Relaxed structures from a DFT study of interstitial C near the interface of Al2O3 on 4H-SiC(0001)

They can include metastable forms and reference structures, such as a clean host or a free molecule. Learned potentials proposed many of the starting structures, and made any amorphous part.

A periodic cell (Al50C76H4O81Si75, charge +2), relaxed in r2SCAN:
286
Lattice="11.0974 0 0 -0.4268 11.0892 0 0.2194 0.2714 24.2736" pbc="T T T"
C 8.175 0.879 0.206
C 7.276 3.821 0.196
C 0.465 8.169 0.232
C 5.586 9.722 0.171
C 2.606 10.455 0.237
C 11.077 0.126 0.267
C 5.162 1.561 0.336
C 10.299 3.11 0.253
C 8.653 8.914 0.262
C 2.194 2.319 0.361
C 1.246 5.253 0.356
C 9.349 6.022 0.426
C 6.111 6.674 0.595
C 3.667 7.309 0.632
Si 6.488 0.351 0.839
Si 8.581 2.584 0.84
Si 5.575 3.326 0.806
Si 6.838 8.508 0.833
Si 0.854 9.921 0.798
Si 0.432 1.855 0.901
Si 2.61 4.068 0.931
Si 1.747 6.998 0.936
Si 3.953 9.233 0.875
Si 8.96 10.724 0.915
Si 3.485 1.072 0.986
Si 7.625 5.489 0.982
Si 9.898 7.71 1.009
Si 10.64 4.783 1.05
C 4.835 6.742 1.483
C 5.571 3.359 2.731
C 0.891 9.983 2.727
C 6.45 0.36 2.754
C 3.454 1.115 2.826
C 0.477 1.855 2.785
C 8.579 2.592 2.757
C 2.62 4.097 2.799
C 7.722 5.526 2.842
C 4.742 6.311 2.824
C 1.718 7.015 2.816
C 6.891 8.519 2.752
C 3.878 9.266 2.771
C 9.001 10.713 2.794
C 10.698 4.796 2.882
C 9.861 7.752 2.857
Si 1.738 0.605 3.417
Si 9.852 1.358 3.415
Si 6.869 2.096 3.383
Si 3.893 2.848 3.43
Si 8.148 7.267 3.446
Si 2.161 8.757 3.413
Si 10.289 9.491 3.428
Si 7.307 10.24 3.427
Si 4.321 10.98 3.43
Si 0.899 3.567 3.452
Si 8.992 4.287 3.472
Si 6.04 5.038 3.458
Si 2.993 5.817 3.464
Si 0.03 6.525 3.49
Si 5.195 8.121 3.47
C 1.746 0.597 5.306
C 9.856 1.35 5.307
C 6.863 2.085 5.287
C 3.887 2.827 5.315
C 0.905 3.559 5.329
C 8.998 4.295 5.345
C 6.007 5.043 5.326
C 3.032 5.786 5.332
C 8.143 7.263 5.328
C 5.165 8.009 5.331
C 2.175 8.739 5.308
C 10.291 9.484 5.315
C 7.297 10.215 5.314
C 4.312 10.955 5.313
C 0.042 6.517 5.357
Si 6.444 0.356 5.941
Si 3.453 1.095 5.938
Si 0.471 1.828 5.944
Si 8.567 2.568 5.948
Si 5.594 3.311 5.947
Si 0.897 9.966 5.95
Si 9.007 10.713 5.943
Si 2.608 4.051 5.957
Si 10.713 4.785 5.967
Si 7.723 5.535 5.96
Si 4.737 6.273 5.964
Si 1.749 7.016 5.967
Si 9.858 7.759 5.955
Si 6.88 8.498 5.968
Si 3.872 9.241 5.961
C 6.437 0.34 7.821
C 3.457 1.086 7.819
C 0.477 1.817 7.825
C 8.565 2.557 7.829
C 5.601 3.309 7.825
C 2.611 4.044 7.834
C 10.715 4.775 7.84
C 7.728 5.531 7.829
C 4.741 6.27 7.839
C 1.755 6.996 7.845
C 9.859 7.75 7.825
C 6.864 8.482 7.842
C 3.88 9.222 7.846
C 0.904 9.948 7.83
C 9.003 10.701 7.824
Si 5.167 1.579 8.447
Si 10.28 3.038 8.449
Si 8.135 0.828 8.461
Si 2.186 2.315 8.459
Si 7.306 3.815 8.47
Si 4.321 4.537 8.462
Si 1.326 5.265 8.474
Si 9.437 6.025 8.462
Si 6.453 6.751 8.485
Si 3.458 7.495 8.485
Si 0.469 8.222 8.473
Si 8.575 8.974 8.467
Si 5.589 9.708 8.492
Si 2.6 10.457 8.479
Si 10.72 11.174 8.455
C 5.169 1.581 10.319
C 10.27 3.013 10.325
C 9.453 6.028 10.328
C 8.569 8.968 10.34
C 10.725 11.148 10.339
C 8.116 0.81 10.358
C 2.195 2.311 10.363
C 7.318 3.825 10.375
C 4.325 4.523 10.352
C 1.327 5.237 10.372
C 6.459 6.736 10.366
C 3.452 7.481 10.381
C 0.478 8.196 10.364
C 5.58 9.691 10.401
C 2.601 10.456 10.385
Si 0.475 1.794 10.92
Si 8.554 2.534 10.903
Si 5.621 3.299 10.929
Si 10.689 4.752 10.948
Si 8.998 10.683 10.926
Si 6.401 0.331 11.006
Si 3.477 1.097 10.976
Si 2.621 4.031 10.951
Si 7.779 5.562 11.039
Si 4.758 6.252 10.974
Si 1.746 6.949 10.979
Si 9.854 7.745 10.971
Si 6.871 8.453 11.027
Si 3.87 9.203 10.993
Si 0.899 9.911 10.986
H 0.527 1.738 12.392
O 10.585 4.666 12.528
H 4.722 6.219 12.466
O 6.181 0.399 12.649
O 8.429 2.478 12.563
O 5.621 3.211 12.6
O 2.776 4.019 12.628
O 1.827 6.886 12.642
O 9.743 7.897 12.628
O 6.916 8.308 12.626
O 0.873 9.692 12.636
O 9.088 10.737 12.566
O 3.615 1.182 12.661
O 7.989 5.698 12.67
O 3.745 9.305 12.652
Al 4.052 2.922 13.543
Al 8.115 7.397 13.549
Al 4.226 10.88 13.506
Al 9.345 4.057 13.621
Al 6.896 2.321 13.734
Al 1.996 8.468 13.698
Al 10.143 9.427 13.691
Al 9.576 1.016 13.792
Al 2.542 5.399 13.925
O 10.341 2.59 14.105
O 10.44 11.074 14.498
O 7.962 1.001 14.604
O 5.128 1.93 14.64
O 7.73 3.72 14.598
O 8.704 8.876 14.645
O 3.942 4.378 14.707
O 2.681 10.074 14.697
O 2.81 7.05 14.762
O 0.447 8.754 14.803
O 1.269 4.49 14.931
O 2.005 1.552 15
Al 0.718 2.728 15.037
O 9.75 5.216 14.98
Al 1.04 10.941 14.978
O 7.598 6.783 15.213
O 5.065 10.54 15.229
Al 7.959 5.104 15.681
Al 6.693 11.167 15.779
Al 0.116 5.43 15.917
Al 3.75 9.564 16.141
Al 4.74 1.232 16.227
Al 8.072 8.331 16.193
Al 4.452 4.29 16.378
Al 2.788 7.087 16.518
O 10.917 2.293 16.574
O 0.894 6.838 16.643
Al 0.297 8.548 16.595
O 0.522 10.523 16.749
O 6.218 4.339 16.778
O 4.479 7.95 16.776
O 6.404 1.33 16.904
O 7.367 9.975 16.873
O 2.253 8.786 17.001
O 4.023 2.664 17.078
O 8.935 5.034 17.25
O 3.261 5.432 17.226
O 3.482 11.009 17.225
O 9.602 8.242 17.261
O 0.386 4.578 17.53
Al 0.259 0.935 17.586
O 7.223 7.391 17.643
Al 6.851 2.896 17.668
Al 10.047 3.507 17.675
O 8.533 2.621 18.125
Al 5.589 7.745 18.126
Al 1.852 10.225 18.092
Al 8.734 6.552 18.172
Al 1.932 4.883 18.302
O 1.834 0.929 18.461
Al 3.292 1.958 18.523
O 9.603 11.18 18.486
Al 7.073 10.26 18.644
O 0.431 8.942 18.768
O 5.496 9.434 18.799
Al 9.78 9.455 19.008
O 10.73 2.505 19.094
O 2.389 3.375 19.17
O 6.154 3.386 19.319
Al 9.17 1.456 19.414
O 10.102 6.676 19.35
O 7.375 0.757 19.519
O 4.66 1.199 19.45
O 5.205 6.474 19.503
O 8.101 9.163 19.539
Al 4.347 10.529 19.538
O 7.969 5.642 19.554
O 1.765 6.134 19.573
O 2.718 9.945 19.638
Al 0.554 7.428 19.689
Al 6.382 5.058 19.789
Al 1.016 2.713 20.134
Al 6.048 1.973 20.445
Al 9.273 5.949 20.761
Al 4 6.633 20.852
O 10.017 9.656 20.868
O 9.829 1.222 21.095
O 1.607 1.31 21.089
O 0.667 4.096 21.182
O 2.851 7.813 21.315
O 4.528 10.265 21.316
O 3.276 5.103 21.42
Al 8.315 9.14 21.448
Al 2.746 9.556 21.431
Al 1.553 5.706 21.451
O 0.27 7.096 21.47
Al -0.188 11.162 21.54
O 4.523 2.424 21.625
O 6.602 5.065 21.596
O 8.509 7.158 21.717
O 7.361 2.35 21.759
O 6.588 8.532 21.759
O 9.314 4.554 21.923
O 1.062 9.821 21.905
Al 6.803 6.86 22.009
O 7.434 10.704 21.991
Al 3.075 1.39 22.117
O 5.025 6.764 22.287
Al 5.89 9.97 22.443
Al 8.628 1.092 22.452
Al 3.909 3.863 22.523
Al 7.679 3.949 22.491
Al -0.005 8.559 22.585
Al 10.87 4.076 22.73
O 2.96 11.007 23.044
O 2.55 2.752 23.142
O 9.324 9.085 23.127
O 10.933 0.6 23.159
O 1.121 5.326 23.199
H 5.386 1.801 23.516
H 9.589 6.322 23.607
Si 4.815 6.406 23.853
C 4.437 4.655 24.24

A periodic cell (Al50C76H4O81Si75, charge +2), relaxed in r2SCAN:
286
Lattice="11.0974 0 0 -0.4268 11.0892 0 0.2194 0.2714 24.2736" pbc="T T T"
C 4.365 4.255 0.031
C 6.665 6.632 0.003
C 8.193 0.783 0.131
Si 4.975 5.941 0.058
C 5.567 9.596 0.145
C 10.373 3.11 0.221
C 7.364 3.728 0.187
C 8.707 8.922 0.23
C 0.04 0.142 0.28
C 5.213 1.477 0.335
C 0.463 8.198 0.269
C 2.617 10.501 0.26
C 2.248 2.354 0.368
C 1.35 5.281 0.372
C 9.523 5.985 0.42
C 3.491 7.433 0.74
Si 6.896 8.39 0.736
Si 6.508 0.245 0.81
Si 8.647 2.512 0.786
Si 5.677 3.205 0.837
Si 0.885 9.946 0.836
Si 0.488 1.864 0.9
Si 7.798 5.429 0.855
Si 9.014 10.694 0.879
Si 3.515 1.087 0.997
Si 2.695 4.078 0.963
Si 1.642 7.025 1.012
Si 9.912 7.707 1.012
Si 3.925 9.298 0.952
Si 10.751 4.75 1.064
C 4.339 6.617 1.561
C 6.463 0.317 2.734
C 8.604 2.545 2.719
C 5.599 3.311 2.738
C 6.869 8.449 2.695
C 3.466 1.115 2.839
C 0.495 1.844 2.789
C 2.632 4.096 2.832
C 7.712 5.51 2.751
C 3.867 9.278 2.821
C 0.898 9.977 2.755
C 9.008 10.685 2.769
C 10.715 4.778 2.892
C 4.643 6.357 2.91
C 1.693 7.018 2.873
C 9.851 7.739 2.856
Si 1.75 0.6 3.431
Si 9.868 1.329 3.404
Si 6.895 2.056 3.371
Si 3.908 2.838 3.446
Si 8.986 4.261 3.429
Si 6.01 5.033 3.399
Si 8.132 7.236 3.415
Si 10.289 9.476 3.43
Si 7.308 10.186 3.39
Si 4.332 10.98 3.448
Si 0.911 3.547 3.471
Si 2.94 5.804 3.548
Si 0.008 6.514 3.515
Si 5.167 8.09 3.48
Si 2.155 8.759 3.458
C 1.752 0.588 5.317
C 9.863 1.332 5.301
C 6.873 2.063 5.278
C 3.891 2.821 5.327
C 0.906 3.545 5.345
C 8.992 4.279 5.316
C 6.005 5.038 5.292
C 8.138 7.245 5.309
C 5.17 8.011 5.345
C 2.176 8.73 5.341
C 10.293 9.469 5.317
C 7.301 10.19 5.292
C 4.317 10.952 5.327
C 3.011 5.774 5.391
C 0.031 6.505 5.374
Si 6.454 0.339 5.935
Si 3.458 1.089 5.949
Si 8.572 2.553 5.936
Si 5.604 3.304 5.934
Si 7.717 5.52 5.94
Si 9.006 10.696 5.935
Si 0.471 1.814 5.951
Si 2.605 4.034 5.984
Si 10.704 4.77 5.967
Si 4.74 6.269 5.965
Si 1.735 7.01 5.998
Si 9.847 7.747 5.957
Si 6.879 8.483 5.965
Si 3.881 9.234 5.975
Si 0.896 9.959 5.963
C 6.443 0.329 7.818
C 3.458 1.078 7.828
C 0.475 1.807 7.831
C 8.567 2.549 7.823
C 5.606 3.302 7.819
C 10.71 4.764 7.842
C 7.728 5.52 7.819
C 4.743 6.259 7.842
C 9.855 7.742 7.829
C 6.869 8.472 7.842
C 0.901 9.941 7.841
C 9.002 10.691 7.82
C 2.609 4.03 7.854
C 1.748 6.989 7.867
C 3.881 9.214 7.857
Si 5.172 1.571 8.444
Si 8.137 0.82 8.457
Si 2.184 2.303 8.471
Si 10.279 3.03 8.452
Si 7.309 3.807 8.467
Si 4.324 4.527 8.464
Si 1.32 5.254 8.483
Si 9.433 6.016 8.463
Si 6.456 6.741 8.484
Si 3.46 7.485 8.489
Si 0.463 8.217 8.484
Si 8.573 8.966 8.47
Si 5.593 9.698 8.493
Si 2.601 10.449 8.484
Si 10.716 11.167 8.458
C 5.17 1.575 10.317
C 10.268 3.009 10.328
C 9.451 6.023 10.333
C 8.568 8.962 10.343
C 10.722 11.145 10.341
C 8.116 0.804 10.355
C 2.191 2.302 10.374
C 7.32 3.818 10.379
C 4.326 4.514 10.355
C 1.322 5.229 10.382
C 6.46 6.729 10.366
C 3.452 7.472 10.384
C 0.476 8.195 10.376
C 5.581 9.685 10.402
C 2.603 10.451 10.387
Si 0.469 1.788 10.925
Si 8.555 2.526 10.906
Si 5.621 3.291 10.931
Si 8.995 10.677 10.926
Si 6.402 0.325 11.005
Si 3.479 1.09 10.978
Si 2.619 4.023 10.955
Si 10.684 4.746 10.958
Si 7.779 5.559 11.046
Si 4.759 6.244 10.976
Si 1.744 6.943 10.98
Si 9.851 7.741 10.976
Si 6.869 8.446 11.028
Si 3.871 9.194 10.99
Si 0.9 9.915 10.985
H 0.504 1.736 12.4
O 10.576 4.657 12.54
H 4.725 6.209 12.468
O 6.182 0.396 12.649
O 8.442 2.459 12.569
O 5.62 3.201 12.603
O 2.774 4.015 12.632
O 1.826 6.884 12.642
O 9.741 7.896 12.632
O 6.906 8.303 12.627
O 3.745 9.29 12.65
O 0.888 9.725 12.638
O 9.084 10.735 12.565
O 3.617 1.175 12.663
O 7.985 5.704 12.678
Al 4.048 2.913 13.547
Al 4.229 10.872 13.509
Al 9.342 4.059 13.643
Al 8.104 7.403 13.558
Al 6.892 2.315 13.732
Al 2.021 8.468 13.681
Al 10.13 9.43 13.687
Al 9.568 1.026 13.783
Al 2.548 5.398 13.925
O 10.329 2.594 14.15
O 10.429 11.08 14.498
O 7.96 1.008 14.609
O 5.122 1.922 14.649
O 7.719 3.725 14.587
O 8.689 8.882 14.634
O 3.938 4.369 14.709
O 2.71 10.091 14.681
O 2.833 7.05 14.751
O 0.465 8.762 14.768
O 1.269 4.498 14.941
Al 1.054 10.935 14.9
O 1.991 1.556 14.985
O 9.738 5.21 15.017
Al 0.716 2.743 15.056
O 7.605 6.792 15.24
O 5.084 10.533 15.223
Al 7.933 5.096 15.685
Al 6.691 11.179 15.784
Al 0.118 5.436 15.925
Al 3.783 9.554 16.124
Al 4.739 1.237 16.244
Al 8.102 8.352 16.206
Al 4.438 4.289 16.383
Al 2.808 7.087 16.507
O 10.955 2.334 16.639
O 0.898 6.851 16.622
Al 0.323 8.567 16.558
O 0.573 10.521 16.684
O 6.207 4.335 16.765
O 4.513 7.942 16.773
O 6.398 1.339 16.923
O 7.349 9.984 16.881
O 2.287 8.785 16.951
O 4.006 2.662 17.087
O 3.248 5.434 17.217
O 9.644 8.428 17.205
O 3.521 10.985 17.239
O 8.867 4.988 17.28
Al 0.3 0.89 17.485
O 0.35 4.62 17.555
Al 6.851 2.919 17.687
Al 10.038 3.514 17.742
O 7.26 7.401 17.686
Al 1.867 10.217 18.043
O 8.526 2.585 18.114
Al 5.6 7.735 18.142
Al 8.63 6.429 18.248
Al 1.915 4.926 18.31
O 1.829 0.926 18.425
O 9.639 11.252 18.436
Al 3.252 1.983 18.534
Al 7.045 10.297 18.64
O 0.471 8.945 18.684
O 5.498 9.429 18.824
Al 9.802 9.485 18.841
O 2.371 3.409 19.169
O 10.629 2.654 19.283
O 10.031 6.772 19.304
Al 9.175 1.463 19.43
O 6.148 3.438 19.351
O 4.619 1.208 19.461
O 5.227 6.499 19.498
O 8.136 9.252 19.506
Al 4.317 10.536 19.497
O 7.337 0.77 19.553
O 1.714 6.163 19.56
Al 0.517 7.448 19.634
O 2.7 9.92 19.591
O 7.991 5.568 19.678
Al 6.349 5.111 19.893
Al 1.01 2.829 20.19
Al 5.988 2.006 20.435
O 10.148 9.715 20.714
Al 9.325 6.103 20.809
O 9.69 1.046 21.135
O 1.593 1.369 21.075
Al 4.334 6.925 21.061
O 0.807 4.231 21.232
O 2.816 7.75 21.287
Al 8.552 9.221 21.318
Al 2.711 9.515 21.349
O 4.449 10.187 21.29
O 0.195 7.126 21.446
O 3.57 5.338 21.53
Al 1.78 5.926 21.457
O 8.398 7.414 21.539
Al -0.161 11.18 21.541
O 4.512 2.471 21.613
O 6.516 5.155 21.735
O 7.311 2.325 21.757
O 5.697 7.89 21.76
O 1.1 9.814 21.929
O 9.328 4.705 21.971
O 7.276 10.331 21.954
Al 3.043 1.46 22.148
Al 8.397 0.909 22.379
Al 6.982 6.84 22.356
Al 5.696 9.627 22.423
Al 4.009 3.941 22.537
Al 7.702 3.938 22.491
Al 0.08 8.553 22.644
Al 10.96 4.227 22.737
O 9.431 9.132 23.065
O 2.962 11.101 23.085
O 11.123 0.633 23.166
O 2.591 2.859 23.152
O 1.221 5.469 23.212
H 5.399 1.754 23.516
H 9.774 6.311 23.603
O 4.06 7.281 23.645

A periodic cell (Al50C76H4O81Si75, charge +1, net moment 1 μB), relaxed in r2SCAN:
286
Lattice="11.0974 0 0 -0.4268 11.0892 0 0.2194 0.2714 24.2736" pbc="T T T"
C 8.18 0.865 0.202
C 7.288 3.796 0.205
C 0.471 8.165 0.236
C 5.592 9.721 0.173
C 2.609 10.459 0.236
C 11.085 0.123 0.267
C 5.166 1.552 0.331
C 10.302 3.099 0.255
C 8.666 8.92 0.267
C 2.193 2.313 0.361
C 1.249 5.241 0.356
C 9.371 6.012 0.419
C 6.206 6.694 0.459
C 3.632 7.36 0.57
Si 6.489 0.335 0.837
Si 8.584 2.567 0.841
Si 5.58 3.313 0.807
Si 6.847 8.487 0.813
Si 0.863 9.917 0.797
Si 0.435 1.847 0.901
Si 2.609 4.055 0.935
Si 7.639 5.481 0.949
Si 1.762 6.992 0.917
Si 3.949 9.215 0.857
Si 8.97 10.714 0.91
Si 3.486 1.065 0.977
Si 10.649 4.773 1.046
Si 9.903 7.706 1.006
C 4.854 6.79 1.417
C 5.578 3.342 2.727
C 6.899 8.507 2.74
C 0.896 9.974 2.725
C 6.457 0.352 2.752
C 3.459 1.103 2.82
C 0.481 1.845 2.785
C 8.584 2.58 2.756
C 2.621 4.081 2.797
C 7.72 5.52 2.818
C 4.767 6.326 2.809
C 1.734 7.001 2.803
C 3.884 9.256 2.764
C 9.006 10.705 2.792
C 10.702 4.787 2.879
C 9.87 7.741 2.854
Si 1.744 0.595 3.41
Si 9.856 1.348 3.411
Si 6.872 2.086 3.375
Si 3.899 2.837 3.42
Si 0.904 3.559 3.446
Si 6.024 5.041 3.426
Si 3.033 5.807 3.433
Si 8.148 7.26 3.429
Si 5.191 8.066 3.445
Si 2.176 8.746 3.398
Si 10.294 9.482 3.42
Si 7.307 10.222 3.413
Si 4.327 10.96 3.418
Si 8.99 4.283 3.456
Si 0.046 6.516 3.478
C 1.751 0.592 5.302
C 9.862 1.345 5.306
C 6.867 2.08 5.284
C 3.892 2.821 5.308
C 0.91 3.554 5.325
C 9.001 4.291 5.335
C 6.011 5.041 5.31
C 3.044 5.783 5.316
C 0.049 6.511 5.348
C 8.147 7.258 5.319
C 5.173 8.015 5.328
C 2.183 8.733 5.301
C 10.297 9.478 5.31
C 7.303 10.211 5.307
C 4.316 10.951 5.307
Si 6.448 0.351 5.929
Si 3.459 1.089 5.928
Si 0.476 1.824 5.936
Si 8.571 2.564 5.937
Si 5.599 3.311 5.933
Si 2.616 4.051 5.943
Si 7.723 5.531 5.944
Si 4.746 6.279 5.948
Si 9.862 7.752 5.942
Si 0.904 9.959 5.94
Si 9.011 10.706 5.933
Si 10.717 4.781 5.955
Si 1.759 7.009 5.951
Si 6.878 8.494 5.957
Si 3.884 9.234 5.951
C 6.441 0.337 7.815
C 3.461 1.083 7.814
C 0.481 1.813 7.82
C 8.568 2.554 7.823
C 5.604 3.307 7.817
C 2.615 4.042 7.826
C 10.718 4.771 7.832
C 7.731 5.527 7.819
C 4.745 6.267 7.832
C 1.761 6.992 7.836
C 9.863 7.746 7.817
C 6.871 8.479 7.838
C 3.883 9.22 7.843
C 0.908 9.944 7.825
C 9.008 10.697 7.818
Si 5.171 1.577 8.438
Si 2.19 2.313 8.45
Si 10.283 3.035 8.441
Si 10.724 11.17 8.447
Si 8.138 0.824 8.451
Si 7.309 3.813 8.459
Si 4.325 4.536 8.451
Si 1.33 5.262 8.463
Si 9.439 6.022 8.452
Si 6.457 6.748 8.475
Si 3.463 7.493 8.475
Si 0.473 8.216 8.462
Si 8.579 8.97 8.459
Si 5.593 9.704 8.485
Si 2.604 10.454 8.472
C 5.171 1.579 10.313
C 10.271 3.01 10.32
C 4.327 4.521 10.345
C 9.455 6.026 10.321
C 8.573 8.965 10.335
C 10.728 11.145 10.334
C 8.117 0.806 10.351
C 2.197 2.31 10.356
C 7.32 3.822 10.368
C 1.329 5.236 10.366
C 6.463 6.733 10.359
C 3.455 7.48 10.377
C 0.481 8.193 10.357
C 5.583 9.688 10.398
C 2.602 10.455 10.382
Si 0.477 1.792 10.913
Si 8.554 2.53 10.896
Si 5.621 3.297 10.922
Si 2.622 4.03 10.944
Si 10.691 4.75 10.942
Si 8.999 10.68 10.92
Si 6.402 0.328 11.001
Si 3.478 1.096 10.969
Si 7.782 5.559 11.03
Si 4.761 6.25 10.966
Si 1.749 6.947 10.974
Si 9.857 7.742 10.966
Si 6.874 8.45 11.02
Si 3.873 9.201 10.99
Si 0.901 9.907 10.98
H 0.529 1.737 12.386
O 10.584 4.668 12.523
H 4.726 6.215 12.459
O 6.18 0.4 12.645
O 8.424 2.472 12.557
O 5.619 3.212 12.595
O 2.774 4.021 12.623
O 1.827 6.886 12.638
O 9.745 7.894 12.624
O 6.92 8.302 12.62
O 3.746 9.307 12.65
O 0.872 9.686 12.63
O 9.085 10.735 12.561
O 3.614 1.184 12.656
O 7.995 5.691 12.664
Al 4.049 2.926 13.538
Al 8.116 7.394 13.547
Al 4.224 10.884 13.507
Al 9.337 4.068 13.615
Al 6.893 2.321 13.729
Al 1.992 8.473 13.698
Al 10.141 9.427 13.69
Al 9.57 1.019 13.785
Al 2.534 5.402 13.923
O 10.333 2.595 14.095
O 10.436 11.078 14.49
O 7.958 1.002 14.603
O 5.121 1.93 14.635
O 7.725 3.724 14.589
O 8.704 8.869 14.645
O 3.935 4.381 14.705
O 2.678 10.079 14.695
O 2.803 7.053 14.762
O 0.444 8.764 14.807
O 1.258 4.494 14.929
O 1.995 1.557 14.996
Al 0.705 2.73 15.035
O 9.74 5.22 14.979
Al 1.032 10.945 14.989
O 7.587 6.781 15.207
O 5.064 10.545 15.231
Al 7.941 5.101 15.687
Al 6.689 11.177 15.789
Al 0.105 5.434 15.918
Al 3.746 9.571 16.146
Al 4.738 1.243 16.228
Al 8.064 8.327 16.195
Al 4.445 4.3 16.378
Al 2.779 7.093 16.521
O 10.896 2.292 16.565
O 0.885 6.842 16.637
Al 0.288 8.554 16.606
O 6.215 4.34 16.763
O 4.47 7.951 16.78
O 0.509 10.533 16.754
O 6.401 1.35 16.904
O 7.359 9.975 16.873
O 2.247 8.795 17.002
O 4.018 2.674 17.075
O 3.245 5.435 17.223
O 3.472 11.023 17.213
O 8.927 5.041 17.252
O 9.593 8.246 17.26
O 0.372 4.577 17.526
Al 0.238 0.949 17.604
O 7.209 7.386 17.639
Al 6.836 2.917 17.694
Al 10.034 3.507 17.675
O 8.521 2.634 18.143
Al 5.576 7.738 18.141
Al 1.841 10.233 18.097
Al 8.711 6.549 18.194
Al 1.916 4.886 18.305
O 1.827 0.938 18.455
Al 3.287 1.962 18.519
O 9.579 11.17 18.482
Al 7.066 10.252 18.651
O 0.424 8.942 18.763
O 5.481 9.438 18.793
Al 9.762 9.442 19.009
O 10.734 2.476 19.073
O 2.377 3.375 19.163
O 6.143 3.42 19.346
O 4.663 1.211 19.438
Al 9.153 1.446 19.419
O 10.06 6.721 19.39
O 7.365 0.756 19.512
O 5.185 6.473 19.504
O 8.08 9.138 19.538
Al 4.348 10.539 19.549
O 7.959 5.628 19.564
O 1.712 6.122 19.571
O 2.71 9.981 19.642
Al 0.537 7.442 19.719
Al 6.37 5.092 19.87
Al 1.01 2.698 20.13
Al 6.031 1.989 20.455
Al 9.221 5.962 20.794
O 9.996 9.657 20.849
Al 4.013 6.649 20.878
O 9.821 1.225 21.094
O 1.6 1.298 21.08
O 0.657 4.074 21.178
O 2.846 7.833 21.261
O 4.535 10.275 21.315
O 3.267 5.103 21.405
Al 1.541 5.686 21.442
Al 2.742 9.571 21.439
O 0.275 7.092 21.492
Al 8.299 9.108 21.458
Al -0.202 11.147 21.541
O 4.509 2.426 21.619
O 6.605 5.083 21.663
O 7.35 2.344 21.759
O 8.484 7.146 21.792
O 6.572 8.507 21.799
O 9.311 4.542 21.926
O 1.045 9.807 21.891
O 7.43 10.692 21.973
Al 3.061 1.391 22.117
O 4.983 6.746 22.324
Al 6.793 6.873 22.299
Al 8.615 1.079 22.451
Al 3.899 3.87 22.522
Al 7.678 3.937 22.508
Al 5.889 9.963 22.452
Al 0.004 8.547 22.61
Al 10.867 4.061 22.731
O 2.943 10.997 23.026
O 2.542 2.75 23.138
O 9.345 9.1 23.121
O 10.95 0.609 23.156
O 1.127 5.301 23.194
H 5.39 1.789 23.512
H 9.623 6.317 23.601
Si 4.767 6.388 23.897
C 4.433 4.631 24.249
